DFT results

At the PBE0-D3(BJ) level, gaseous BiEt shows a Bi-C internuclear separation (center-ligand) of 2.271 Å, an intrinsic atomic orbital partial charge on the central bismuth of 0.19 e and a Bader charge of the central Bi atom of 0.28 e.
At the PBE0-D3(BJ) level, gaseous Bi(iBu)Cl2 shows a Bi-C internuclear separation (center-ligand) of 2.245 Å, a Bi-Cl internuclear separation (center-ligand) of 2.446 Å, an intrinsic atomic orbital partial charge on the central bismuth of 1.00 e and a Bader charge of the central Bi atom of 1.33 e.
According to ωB97X-D3(BJ), gaseous BiPh3 (name: triphenylbismuth) has a distance between the central Bi atom and a coordinating C atom of 2.217 Å and a θ_C-Bi-C of 94 degrees.
At the PBE0-D3(BJ) level, gaseous Bi(vinyl)Cl2 shows a Bi-C internuclear separation (center-ligand) of 2.219 Å, a Bi-Cl internuclear separation (center-ligand) of 2.440 Å, an intrinsic atomic orbital partial charge on the central bismuth of 1.02 e and a Bader charge of the central Bi atom of 1.38 e.
At the PBE0-D3(BJ) level, gaseous BiMe2(OSiMe3) shows a Bi-C internuclear separation (center-ligand) of 2.234 Å, a Bi-O internuclear separation (center-ligand) of 2.076 Å, an intrinsic atomic orbital partial charge on the central bismuth of 1.00 e and a Bader charge of the central Bi atom of 1.25 e.
According to PBE0-D3(BJ), gaseous BiMe2(SiH3) has a Bi-C internuclear separation (center-ligand) of 2.259 Å, a Bi-Si internuclear separation (center-ligand) of 2.654 Å, an intrinsic atomic orbital partial charge on the central bismuth of 0.49 e and a Bader charge of the central Bi atom of 0.64 e.